DFT results

r2SCAN+rVV10 run on Ag3BiTe4 (P-1), neutral Ag vacancy, Ag-rich finished: E_form = 0.25 eV
r2SCAN run on ThRhSn (P-62m), neutral V_{Th} center, Th-rich finished: E_form = 3.14 eV
r2SCAN run on SrAlSi5O2N7 (P1), neutral V_{N} center, N-rich finished: E_form = 5.07 eV
r2SCAN+rVV10 run on NaTmTe2 (R-3m), neutral V_{Te} center, Te-rich finished: E_form = 4.45 eV